NF3 in No. 217; the Bethe-Salpeter equation for an X-ray absorption spectrum (on r2SCAN's bands); BSE absorption cross-section at the first F K-edge peak 4.81 Mb
ClF in No. 107; the Bethe-Salpeter equation for an X-ray absorption spectrum (on r2SCAN's bands); BSE absorption cross-section at the first F K-edge peak 4.11 Mb